ZnPb3Si2 (Pn-3m); rSCAN (remark: doubtful: it includes the strain energy of another functional's geometry); mixing energy relative to Zn2Si and Pb2Si in the Fm-3m structure 151.1 meV per atom